First-principles data

HSE06 gives C on O's site next to Y on Hf's site in monoclinic HfO2 (space group P21/c) (charge 0, spin 1/2, on the O site with 3 Hf at a mean 2.08 Å, about C1 symmetry, nucleus: Hf with 6 O at 2.07 to 2.27 Å and 1 C at 2.23 Å, 2.23 Å from the atom with the most spin) (remark: the isotropic part lacks core polarization) an isotropic ¹⁷⁷Hf hyperfine coupling a of -20.8 MHz and an axial ¹⁷⁷Hf hyperfine coupling b (A∥ = a + 2b) of 1.12 MHz. DD-PBE0 on HSE06 geometries predicts that B on Si's site next to Si on Hf's site in HfSiO4 (space group I41/amd) (charge -2, spin 1/2, about Cs symmetry, nucleus: Hf with 8 O at 2.10 to 2.32 Å, 3.34 Å from the atom with the most spin, mean of 2 alike) (remark: the isotropic part lacks core polarization) has an isotropic ¹⁷⁷Hf hyperfine coupling a of -2.18 MHz and an axial ¹⁷⁷Hf hyperfine coupling b (A∥ = a + 2b) of -0.07 MHz. HSE06 gives the Hf_{La}-Hf_{La} complex in A-type La₂O₃ (charge -1, spin 1/2, about C1 symmetry, nucleus: Hf with 6 O at 2.10 to 2.17 Å, part of the defect, 3.79 Å from the atom with the most spin) (remark: this charge is never the stable one; the cell is far too small for this state; the isotropic part lacks core polarization) an isotropic ¹⁷⁷Hf hyperfine coupling a of 14.7 MHz and an axial ¹⁷⁷Hf hyperfine coupling b (A∥ = a + 2b) of 0.28 MHz. DD-PBE0 on HSE06 geometries predicts that the Al_{Zr}-Ga_{Hf} complex in ordered Hf₀.₅Zr₀.₅O₂ (space group Pc, #7) (polar orthorhombic phase, Hf and Zr in alternate (001) planes, charge -1, spin 1/2, about C1 symmetry, nucleus: Hf with 7 O at 2.02 to 2.27 Å, 3.23 Å from the atom with the most spin) (remark: this charge is never the stable one; the isotropic part lacks core polarization) has an isotropic ¹⁷⁷Hf hyperfine coupling a of -1.57 MHz and an axial ¹⁷⁷Hf hyperfine coupling b (A∥ = a + 2b) of -0.03 MHz.